Computed values

Formula; Symmetry; System; Functional; Remark; Result
C2H6* → 2 CH3* on the Si-terminated HfSi(210) surface (b < c < a); -; -; r²SCAN+rVV10//rev-vdW-DF2; the same calculation in rev-vdW-DF2 missed its lab check; "forward activation barrier from the adsorbed reactant 2.69 eV; Ea,app (from the gas-phase reactant) 2.21 eV"
a free-standing (110) film of 4 cation layers cut from tetragonal (P42/nmc) ZrO2; -; indexed on a 3.6 × 3.6 × 5.2 Å cell, with 2 × (O replaced by 2 F) on each face per 26 Å² cell; r²SCAN on r²SCAN+rVV10 geometries; "not checked against measurements; the film left that phase as it relaxed, and what it became depends on the search; the bare film was held to its symmetry"; reaction energy ΔEr of the pristine film with HF, releasing H2O, per O replaced by 2 F (negative if favourable) -3.068 eV
junction of two fcc Rh(111) electrodes with 7.1 O atoms per nm² between them; -; listed from the bottom up, close-packed rows parallel, the two leads aligned; LAK + Landauer transport; "the same calculation in r2SCAN missed its lab check on sharp joins of pure metals; an idealized interface; a lower structure may exist"; "resistance–area product (RA) 0.332 fΩ m²; average reflection probability R 42.4 %; area-normalised Landauer conductance, G/A 1.277 ×10¹⁵ S/m²"
a-In-Ga-Zn-O (In:Ga:Zn = 1:1:2) containing an H_i defect; -; mean over O sites bonded to 1 In + 1 Ga + 2 Zn; DFT (r2SCAN); "a learned potential made the glass; not checked against measurements"; ΔE relative to the O-site average, q = +1 0.10 eV
V_O defect in amorphous InGaZnO4 with a low density of 4.75 g/cm³; -; 168-atom sample no. 8; hybrid DFT (HSE06); "a learned potential made the glass; not checked against measurements; corrected for the glass's own relaxation; a lower path may be missing"; Em (long-range, from the deepest site), q = +2 1.55 eV
Mo(321) with adsorbed CH3Br; -; -; optB88-vdW//rev-vdW-DF2; the same calculation in rev-vdW-DF2 missed its lab check; "Ead (negative = bound) -1.05 eV; formation energy relative to CH4(g), HBr(g) and H2(g) -0.32 eV"
a single Ru adatom on Co(0001) under 3% of biaxial tension; -; -; transition-state theory on r²SCAN+rVV10 with RPBE's prefactor; "not checked against measurements; only a scale, as the barrier is under 3 kT"; "site-to-site jump frequency per path along the easiest direction at 25 °C 1.1e+11 s⁻¹; site-to-site jump frequency per path along the easiest direction at 100 °C 2e+11 s⁻¹; site-to-site jump frequency per path along the easiest direction at 250 °C 3.9e+11 s⁻¹; site-to-site jump frequency per path along the easiest direction at 400 °C 5.7e+11 s⁻¹"
gas-phase dissociation IrCp(NCMe) → IrCp + MeCN; -; NCMe: acetonitrile; B2GP-PLYP-D3(BJ)//ωB97X-D3(BJ); not checked against measurements; bond dissociation energy D_0 1.90 eV
bare Cu(111); -; "reaction HfCp(NMe2)3 → Hf(C5H5)(NMe2)2* + NMe2* (HfCp(NMe2)3 = (cyclopentadienyl)tris(dimethylamido)hafnium) at a full inhibitor layer of ethanol (bound by EtOH → C2H5O* + ½ H2; 4.7 per nm²), less one molecule per cell,, 1.48 nm² cell"; r²SCAN+rVV10; "not checked against measurements; an unconfirmed saddle; includes a rearrangement of the surface; the inhibitors move aside, over an unknown barrier"; "ETS − E(separated reactants) -0.45 eV; activation barrier from the adsorbed state 0.43 eV; transition-state energy difference between the inhibited and uninhibited surfaces (inhibited − uninhibited, each at its best site) 0.33 eV"
beta-silicon nitride; P63/m; N monovacancy adjacent to a Si-on-N antisite (V_N–Si_N), on the N site with 3 Si neighbours at a mean 1.74 Å and the N site with 3 Si neighbours at a mean 1.74 Å, net spin 0 μB at charge 0 and 1 μB at charge -1, in a metastable form at charge 0; DD-r²SCAN; "one charge is never the lowest (negative U); such values missed their lab check"; "vertical photoluminescence energy for electron capture at charge 0 2.77 eV; vertical optical ionization energy, electron to the conduction band, initial charge state -1 4.31 eV; vertical emission energy for radiative capture of a hole by the defect in charge state -1 2.64 eV; vertical photoionization energy for hole emission from charge state 0 4.18 eV"
clean α-Al2O3(0001); -; "Hf atom (in HfI3; bonded to 3 I, and to 3 O of the surface) of reacted HfI4 (split into HfI3 (on Al and O) and I (on Al)), coverage 0.73 per nm²"; PBEsol ΔSCF on r²SCAN+rVV10 geometries; "not checked against measurements; other products may be lower; less sure, as electrons probably drifted into a level that the hole pulls down; less sure for a transition metal in a compound"; ΔEB(Hf 4f7/2) relative to Hf bound to 4 I in HfI4(g) -0.58 eV
oxygen-deficient antipolar Pbca HfO2 with cation fractions of 12.5% Gd and 6.25% Ti compensated by vacancies at 3.12% of the oxygen positions; -; stress-free, one quasi-random Hf26Gd4Ti2O62 cell; HSE06 on r²SCAN+rVV10 geometries; "not checked against measurements; the polar phase is strongly distorted; 4f levels left out"; "highest occupied energy level vs. that of the polar Pca2_1 polymorph, aligned on the anions -0.07 eV; anion-aligned conduction band edge, with the polar Pca21 phase's conduction band edge as zero 0.13 eV"
gas-phase DEA reaction Si3Cl8 + e⁻ → SiCl3SiCl2SiCl2 + Cl⁻; -; parent molecule: octachlorotrisilane; r²SCAN-D4//ωB97X-D3(BJ); not checked against measurements; 0 K thermochemical threshold energy 0.87 eV
α-cristobalite SiO2(101) with 4.9 Q³ silanols/nm²; -; "C atom (in C2H8AlHfO3; bonded to 3 H and Al; one of 2 alike) of the adsorbed product of the step Hf-O-H* + AlMe3 → Hf-O-AlMe2* + CH4 (earlier: HfCl4 binds at O-H and loses Cl as HCl, then H2O replaces the grafted group's Cl with OH, releasing HCl (three times)), coverage 0.61 per nm²"; HSE06 ΔSCF on r²SCAN+rVV10 geometries; "not checked against measurements; the product may have lower forms"; C 1s binding energy shift relative to C bonded to 3 H and Al in gas-phase trimethylaluminum -0.44 eV
isolated system of one neutral yttrium atom and one neutral thallium atom; -; lowest electronic state found, positive if the Tl end is positive; scalar-relativistic r²SCAN; -; "dipole moment with the atoms 0.8 Å apart -6.32 D; dipole moment with the atoms 0.9 Å apart -6.51 D; dipole moment with the atoms 1 Å apart -7.04 D; dipole moment with the atoms 1.1 Å apart -7.68 D; dipole moment with the atoms 1.2 Å apart -5.87 D; dipole moment with the atoms 1.3 Å apart -5.93 D"
Zn/V co-doped zinc-blende AlN (16.7% Zn and 8.33% V, as fractions of cation sites); -; stress-free, one quasi-random Al36Zn8V4N48 cell; DFT-PBEsol; "not checked against measurements; a structure has almost no gap, so the k-mesh may be too coarse"; energy above the wurtzite phase 70.3 meV per formula unit
aqueous speciation reaction [RuO(OH)4] + H2O2 = [RuO(O2)(OH)2(H2O)] + H2O; -; ligand, in any protonation state: peroxide; LC-ωPBE-D3(BJ)/SMD//B3LYP-D4 with no outer waters; "not checked against measurements, and ωB97M-V/SMD's mean absolute error on binding constants is 8.1 log units; a ligand is largely a radical, so the oxidation state is only formal"; log_10 K (25 °C) 7.2
Al(CH3CH(CH2)CH3)Cl2 adsorbed on Al/Sc-terminated Al3Sc(111); -; -; rev-vdW-DF2; -; "shortest bond from adsorbate Al to surface Al 2.63 Å; smallest bond length between Al of the adsorbate and Sc of the surface 3.18 Å; smallest bond length between Cl of the adsorbate and Sc of the surface 2.66 Å; smallest bond length between Cl of the adsorbate and Al of the surface 2.77 Å; Al–C bond length in the adsorbate 1.98 Å; longest intra-adsorbate C-C bond length 1.54 Å"
H2 on CoSi2(111) with Si termination and an Cl precoverage of 8.1 per nm²; -; 1.12 nm² cell; r²SCAN+rVV10//rev-vdW-DF2; "the same calculation in rev-vdW-DF2 missed its lab check on clean surfaces; the surface itself rearranges"; "Ead (negative = bound) -0.04 eV; ΔΔE_ads vs. clean surface (positive = weaker binding) 0.01 eV"
fourth intermediate in the aqueous cleavage of the Si-O bond of Si(NH2)2(OH)-OSiH3 (a cluster model of silicon oxynitride) by acid hydrolysis with H3O⁺; -; "3 further explicit waters, etchant at 1 mol/L, associative path; at this point: adduct"; ωB97M-V/SMD//B3LYP-D4; -; "bond order (Wiberg) of the Si–O linkage to the departing fragment 0.60; intrinsic atomic orbital partial charge on the central silicon atom 1.80 e; IAO partial charge of the leaving oxygen atom -1.03 e"
aqueous speciation reaction [VO(OH)3] + C6H6O2 = [VO(C6H5O2)(OH)2] + H2O; -; ligand, in any protonation state: catecholate; ωB97M-V/SMD//B3LYP-D4 with 12 explicit outer waters; not checked against measurements, and ωB97M-V/SMD's mean absolute error on binding constants is 1.8 log units; "log_10 K (25 °C) -0.2; standard reaction Gibbs energy at 25 °C 1.0 kJ/mol"
Mn_5 cluster on the clean TiN(100) surface; -; lowest form found, unreacted with the surface; RPBE; the same calculation in r2SCAN+rVV10 missed its lab check; "Eb = [n E_adatom/slab − E_cluster/slab − (n − 1) E_slab]/n 1.05 eV; adatom detachment energy (one atom, final state an isolated adatom) 1.82 eV; cohesive energy per atom of the adsorbed cluster, including its bonding to the surface, vs. free atoms (positive = bound) 2.07 eV; dissociation energy into adsorbed 3-atom and 2-atom clusters 2.28 eV"
clean (2×1)-reconstructed Si0.75Ge0.25(001) under −1.0% epitaxial strain, matched to Si; -; reaction PH3(g) → PH2* + H* (dissociative adsorption) at the two atoms of one dimer (bare Ge and bare Ge), 2.36 nm² cell; RPBE//r²SCAN+rVV10; "not checked against measurements; one random arrangement of the alloy"; energy change on going from the separated reactants to the product -0.88 eV
α-PdCl2(110) slab; -; reaction Pd(NH3)* + 2 Cl* → Pd vacancy + PdCl2(NH3)(g) at a top Pd atom (originally bonded to 4 Cl), 1.55 nm² cell; HSE06-D3(BJ)//r²SCAN+rVV10; not checked against measurements; E_des of the etch product 4.29 eV